Computed values

- AcFeO3 in #74: r2SCAN with spin–orbit coupling mL(Fe) with spins along the c direction 0.020 μB, orbital magnetic moment of iron with spins along the b axis 0.019 μB